Calculated properties

formula; symmetry; system; method; ionization potential (IP) [eV]; experimental value
(001) tetragonal barium tin tetrafluoride surface; -; Sn-terminated, with 2 F beneath, from the bulk band edges; hybrid DFT (HSE06); 6.3; -
Mg2Ni3O8; C2/m; (001) surface, ending in O over O and 2 Ni, from the bulk band edges; r2SCAN+U; 7.6; -
(001) caesium thiocyanate surface; Pnma; S-terminated, with Cs beneath, from the bulk band edges; hybrid DFT (HSE06); 6.1; -
KO3; I4/mcm; (211) surface, ending in O over 2 K, from the bulk band edges; DFT (r2SCAN); 5.4; -
CaWON2; Pmc21; (110) surface, ending in O over N, from the bulk band edges; hybrid DFT (HSE06); 6.4; -
(103) Cu2BeSnS4 surface; I-42m; terminated by half a layer of Cu, with S beneath, from the bulk band edges; DFT (r2SCAN); 5.4; -
(001) AgHg2AlS4 surface; I-42m; terminated by half a layer of Hg, with 2 S beneath, from the bulk band edges; hybrid DFT (HSE06); 6.2; -
K2ReOCl5; Pnma; (001) surface, ending in Cl over O, Cl and Cl, from the bulk band edges; hybrid DFT (HSE06); 6.4; -
(110) Ag2CdGeTeSe3 surface; Cm; terminated by half a layer of Se, with Cd beneath, from the bulk band edges; hybrid DFT (HSE06); 5.7; -
(10-11) 9R-caesium nickel fluoride surface; -; Cs-terminated, with F beneath, from the bulk band edges; hybrid DFT (HSE06); 7.0; -
(101) BaBAsS4 surface; Pnma; S-terminated, with 2 S beneath, from the bulk band edges; r2SCAN+rVV10; 6.1; -
(101) chalcopyrite copper aluminum selenide surface; -; Se-terminated, with Al, Se and Al beneath, from the bulk band edges; hybrid DFT (HSE06); 6.0; -
(010) β′-molybdic anhydride surface; -; terminated by 2 O, with Mo2O3 beneath, from the bulk band edges; hybrid DFT (HSE06); 8.7; MoO3 (Pnma): ionisation energy = 9.5 eV
SO3; P21/c; (10-1) surface, ending in 2 O over S, from the bulk band edges; hybrid DFT (HSE06); 10.5; -
(10-1) Sn5Se4 surface; P21/c; Se-terminated, with Sn, Sn and Sn beneath, from the bulk band edges; r2SCAN+rVV10; 4.8; -
(100) PbP7 surface; P21/c; P-terminated, with P and Pb beneath, from the bulk band edges; hybrid DFT (HSE06); 5.6; -
(101) chalcopyrite MgSnAs2 surface; -; terminated by half a layer of As, with Mg, As and Sn beneath, from the bulk band edges; r2SCAN+rVV10; 4.8; -
(01-12) AgIrF6 surface; R-3; F-terminated, with 2 F beneath, from the bulk band edges; hybrid DFT (HSE06); 8.4; -
Ag2AlBS4; I-4; (101) surface, ending in Ag over S, from the bulk band edges; DFT (r2SCAN); 5.7; -
(0001) Y6WO12 surface; R-3; terminated by 3 O, with 3 O and 3 Y beneath, from the bulk band edges; DFT (r2SCAN); 6.3; -
(01-12) rhodium(III) fluoride surface; R-3c; terminated by half a layer of F, with F and Rh beneath, from the bulk band edges; hybrid DFT (HSE06); 9.6; -
Sr3Cr2MoO9; P-3m1; (10-11) surface, ending in half a plane of SrO over CrO2, SrO and MoO2, from the bulk band edges; r2SCAN+U; 4.6; -
sodium dichromate(VI); P-1; (011) face, O-terminated, with O and 2 O beneath, from the bulk band edges; hybrid DFT (HSE06); 8.8; -
(100) half-Heusler YNiSb surface; -; terminated by half a layer of Ni, with YSb beneath, from the bulk band edges; hybrid DFT (HSE06); 3.7; -
(100) BiCuSe2 surface; Pnma; Se-terminated, with Se and Bi beneath, from the bulk band edges; hybrid DFT (HSE06); 4.7; -
CH5B9Br5Cs; P4/nmm; (100) surface, ending in H over 2 Br and B, from the bulk band edges; hybrid DFT (HSE06); 7.3; -
(001) diindium trioxide surface; Pbca; O-terminated, with In and O beneath, from the bulk band edges; hybrid DFT (HSE06); 7.1; In2O3 (Ia-3): ionisation energy = 8.15 eV
Cs3NaPt2(CN)8·3H2O; C2/c; (11-1) surface, ending in N over C, NH, Cs (out of CsC), C, H, Pt (out of PtN), half a plane of C2O2, N (out of PtN), C (out of CsC), Cs, N and H, from the bulk band edges; hybrid DFT (HSE06); 6.5; -
C6H6CdN8O4; C2/c; (001) surface, ending in O (out of CO2N2) over CON2 (out of CO2N2), H, CNH, NH, CdC2, NH, CNH, H and CO2N2, from the bulk band edges; hybrid DFT (HSE06); 8.6; -
Ag2SiO3; P212121; (010) surface, ending in Ag over O and AgSi, from the bulk band edges; hybrid DFT (HSE06); 6.8; -
(111) Ru2TiSi surface; Fm-3m; Ru-terminated, with Si beneath, from the bulk band edges; DFT (r2SCAN); 3.8; -
(100) sillenite-type Bi12TiO20 surface; -; terminated by 2 O, with 4 Bi beneath, from the bulk band edges; hybrid DFT (HSE06); 6.1; -